First-principles data

| Formula | Symmetry | System | Method | Remark | Result |
|---|---|---|---|---|---|
| InAlSb2 | I-42d | tin incorporated on the antimony sublattice, 1 out of 16 | GGA-PBEsol | doubtful | cell spin magnetic moment 0.174 Bohr magnetons; max. atomic spin moment ms 0.028 Bohr magnetons |
| (100)-oriented MoIrCuAl6 surface | I4mm | 6.0 Å thick film | DFT-LDA | - | density of states N(E) averaged over approximately EF ± 0.2 eV 0.550 states/eV per atom |